DFT results

[DFT-PBEsol] rhombohedral Li4CaMgSi2(11-20) surface in #160, 4.5 Å thick film: EA = 2.91 eV
[DFT-r2SCAN] Nb2CP in P63/mmc: enthalpy of formation = -0.92 eV per atom